| crystal | system | functional | remark | result |
|---|---|---|---|---|
| breaking of the In-O bond in a cluster model of In<sub>2</sub>O<sub>3</sub>, In(OH)F(H<sub>2</sub>O)-OIn(OH)<sub>2</sub>(H<sub>2</sub>O), on reaction with HF<sub>2</sub>⁻ in the aqueous phase | 3 added explicit waters, c(etchant) = 1 mol/L, via initial addition of the new group to the metal | ωB97M-V/SMD//B3LYP-D4 | this method missed its lab check; the metal has fewer neighbors than in many solids, so may react far more easily than its film; the metal may hold too few waters; ωB97M-V's barriers on metals are below measured ones; forms with a further bridge, which can be much lower, were left out | gas-phase electronic part of the Gibbs energy barrier at 25 °C 61.2 kJ/mol; continuum solvation part of the Gibbs energy barrier at 25 °C -5.1 kJ/mol; zero-point part of the Gibbs energy barrier at 25 °C -7.9 kJ/mol; thermal enthalpy part of the Gibbs energy barrier at 25 °C 2.7 kJ/mol; entropic (-TΔS) part of the Gibbs energy barrier at 25 °C -8.7 kJ/mol |
| HF-assisted aqueous H<sub>2</sub>O<sub>2</sub> oxidation of Si-H in the Si(OSiH<sub>3</sub>)<sub>2</sub>(SiH<sub>3</sub>)-H model cluster of native silicon oxide | +3 explicit H2O, [preassociated etchant] = 1 M, stepwise oxidation | ωB97M-V/SMD//B3LYP-D4 | this method missed its lab check | gas-phase electronic part of the Gibbs energy barrier at 25 °C 104.7 kJ/mol; continuum solvation part of the Gibbs energy barrier at 25 °C -30.3 kJ/mol; zero-point part of the Gibbs energy barrier at 25 °C -2.1 kJ/mol; thermal enthalpy part of the Gibbs energy barrier at 25 °C -0.5 kJ/mol; entropic (-TΔS) part of the Gibbs energy barrier at 25 °C 58.1 kJ/mol |
| wet-chemical Si-Ge bond oxidation in SiGe (SiH(GeH<sub>3</sub>)(OH)-GeH<sub>3</sub> cluster) by aqueous H<sub>2</sub>O<sub>2</sub> containing NH<sub>3</sub> | +3 explicit H2O, [preassociated etchant] = 1 M, stepwise oxidation | ωB97M-V/SMD//B3LYP-D4 | this method missed its lab check; ωB97M-V's barriers for Ge and SiGe are far above those from measured etch rates | gas-phase electronic part of the Gibbs energy barrier at 25 °C -19.7 kJ/mol; continuum solvation part of the Gibbs energy barrier at 25 °C 0.0 kJ/mol; zero-point part of the Gibbs energy barrier at 25 °C 7.9 kJ/mol; thermal enthalpy part of the Gibbs energy barrier at 25 °C -1.4 kJ/mol; entropic (-TΔS) part of the Gibbs energy barrier at 25 °C 60.3 kJ/mol |
| aqueous cleavage of the Si-O bond of Si(CH=CH2)(CH3)2-OSiH3 (a cluster model of a silylated oxide or low-k film) by acid hydrolysis with H3O⁺ | 1 M etchant, +3 explicit H2O, direct reaction, no adduct formed | ωB97M-V/SMD//B3LYP-D4 | this method missed its lab check; probably too high, as the hydronium must stay beside the bond | gas-phase electronic part of the Gibbs energy barrier at 25 °C 30.0 kJ/mol; continuum solvation part of the Gibbs energy barrier at 25 °C 10.6 kJ/mol; zero-point part of the Gibbs energy barrier at 25 °C 0.8 kJ/mol; thermal enthalpy part of the Gibbs energy barrier at 25 °C 2.8 kJ/mol; entropic (-TΔS) part of the Gibbs energy barrier at 25 °C 47.2 kJ/mol |
| Si–O bond cleavage in Si(OH)F<sub>2</sub>-OH by HF with H<sub>3</sub>O⁺ in aqueous solution | 3 more waters included explicitly, 1 mol dm⁻³ etchant with its components already associated, proceeds associatively | ωB97M-V/SMD//B3LYP-D4 | this method missed its lab check | gas-phase electronic part of the Gibbs energy barrier at 25 °C 13.7 kJ/mol; continuum solvation part of the Gibbs energy barrier at 25 °C -35.4 kJ/mol |
| the aqueous cleavage of the Ti-O bond of Ti(OSiH3)2(OH)-OSiH3 (a cluster model of a silicate of Ti) by acid hydrolysis with H3O⁺ | 3 further explicit waters, etchant at 1 mol/L, hydrolysis | ωB97M-V/SMD//B3LYP-D4 | this method missed its lab check; the metal has fewer neighbors than in many solids, so may react far more easily than its film; the metal may hold too few waters; ωB97M-V's barriers on metals are below measured ones; forms with a further bridge, which can be much lower, were left out | gas-phase electronic part of the Gibbs energy barrier at 25 °C 58.7 kJ/mol; continuum solvation part of the Gibbs energy barrier at 25 °C 2.4 kJ/mol; zero-point part of the Gibbs energy barrier at 25 °C -6.0 kJ/mol; thermal enthalpy part of the Gibbs energy barrier at 25 °C -2.0 kJ/mol; entropic (-TΔS) part of the Gibbs energy barrier at 25 °C 4.0 kJ/mol |
| aqueous Al(OH)<sub>2</sub>(H<sub>2</sub>O)-PH<sub>2</sub> + HF reaction (Al–P cleavage, AlP cluster model) | 3 added explicit waters, c(etchant) = 1 mol/L, via initial addition of the new group to the metal | ωB97M-V/SMD//B3LYP-D4 | this method missed its lab check; the metal has fewer neighbors than in many solids, so may react far more easily than its film; the metal may hold too few waters; ωB97M-V's barriers on metals are below measured ones | gas-phase electronic part of the Gibbs energy barrier at 25 °C 53.0 kJ/mol; continuum solvation part of the Gibbs energy barrier at 25 °C -0.8 kJ/mol; zero-point part of the Gibbs energy barrier at 25 °C -11.5 kJ/mol; thermal enthalpy part of the Gibbs energy barrier at 25 °C -2.3 kJ/mol; entropic (-TΔS) part of the Gibbs energy barrier at 25 °C 7.2 kJ/mol |
| H<sub>3</sub>O⁺-mediated Si–O bond hydrolysis in Si(OH)<sub>2</sub>F–OSi(OH)<sub>3</sub> (SiO<sub>2</sub> cluster model) in aqueous solution | 6 added explicit waters, c(etchant) = 1 mol/L, along the associative path | ωB97M-V/SMD//B3LYP-D4 | this method missed its lab check; probably too high, as the hydronium must stay beside the bond | gas-phase electronic part of the Gibbs energy barrier at 25 °C -51.0 kJ/mol; continuum solvation part of the Gibbs energy barrier at 25 °C 25.9 kJ/mol; zero-point part of the Gibbs energy barrier at 25 °C 16.6 kJ/mol; thermal enthalpy part of the Gibbs energy barrier at 25 °C -6.1 kJ/mol; entropic (-TΔS) part of the Gibbs energy barrier at 25 °C 70.1 kJ/mol |